Calculated properties

[r2SCAN+D3(BJ)] 4H-silver monoiodide, nanosheet, number of layers: 2: electron affinity = 3.73 eV
[r2SCAN] monoclinic BeLiN (P21/c), (0 0 1) facet, 7.1 Å thick layer: electron affinity = 3.25 eV
[HSE06] diamond (carbon), (1 1 1) facet, 8.2 Å thick hydrogen-passivated film: electron affinity = 0.61 eV
[LDA] HgSnS (P3m1), (11-20) surface, 7.9 Å film: electron affinity = 4.02 eV